{"compound": "monoclinic HfO2", "space_group": "P21/c", "system": "interstitial Ti, charge +2, atom: Hf with 7 O at 2.07 to 2.25 Å and 1 Ti at 2.53 Å, 2.5 Å from the defect", "method": "PBEsol ΔSCF on r2SCAN geometries", "remark": "such values missed their lab check, which had only other elements; the ground state's spin is unsure; the frozen core may make Hf's shifts 10 to 20% too large; less sure, as charge may have moved towards the hole", "Hf 4f BE shift vs. pristine crystal [eV]": -0.40}